Calculated properties

amorphous Al2O3 with 7.2 OH per nm², tetrakis(dimethylamido)molybdenum adsorbed on a full inhibitor layer of acetylacetone (enol) (bound by Hacac + OH* → C5H7O2* + H2O; 3.6 per nm²), 1.11 nm² cell
functional: r²SCAN+rVV10
remark: not checked against measurements; one patch of a glass that a learned potential made; the slab has a lower form
adsorption energy for molecular (undissociated) adsorption, negative if favourable: -0.64 eV

amorphous HfO₂ film surface with an areal OH density of 6.7/nm², HfCl4 adsorbed on a full inhibitor layer of butanethiol (bound by BuSH + OH* → C4H9S* + H2O; 3.3 per nm²), 1.19 nm² surface unit cell
functional: rev-vdW-DF2//r²SCAN+rVV10
remark: not checked against measurements; includes a rearrangement of the surface; one patch of a glass that a learned potential made
adsorption energy for molecular (undissociated) adsorption, negative if favourable: -1.23 eV

bare Mo(110), HfCl4 adsorbed on a full inhibitor layer of trimethoxy(propyl)silane (bound by Si(nPr)(OMe)3 → SiC5H13O2* + CH2O* + ½ H2; 2.0 per nm²), 1.54 nm² cell
functional: r²SCAN+rVV10
remark: not checked against measurements; it binds more strongly between the inhibitors
adsorption energy for molecular (undissociated) adsorption, negative if favourable: -0.49 eV

TiN(111) covered by a complete O layer continuing the N sublattice, with H on one third of the O atoms, HfCl4 adsorbed on a full inhibitor layer of trimethoxy(propyl)silane (bound by Si(nPr)(OMe)3 + H* → SiC5H13O2* + CH4O; 1.8 per nm²), 1.62 nm² surface unit cell
functional: rev-vdW-DF2//r²SCAN+rVV10
remark: not checked against measurements
adsorption energy for molecular (undissociated) adsorption, negative if favourable: -0.49 eV